DFT results

* O vacancy with added 2 H near the interface of SiO2 on Si(001) (model 3), 1.8 Å deep in a-SiO₂, measured from interface 1: r2SCAN meta-GGA (remark: one site in one model; its depth differs with its charge; not checked against measurements) passivation reaction energy ΔEr (products minus reactants, H₂ molecules as the atom reservoir, EF at mid-gap of Si) -0.77 eV